First-principles data

Crystal, Space group, Case, Method, D(E) averaged from about 0.4 eV below to about 0.4 eV above EF [states/eV per atom]
hexagonal WNbS₂Se₂, P6̄m2, "As replacing Se, As doping level: 12.5%", GFN1-xTB (tight binding), 0.603
orthorhombic Co-Ni-Al compound Co₂Ni₃Al₅, Cmmm, "neutral Al antisite on the Ni site (site 1 of 2), supercell of 40 atoms", r2SCAN+rVV10, 0.442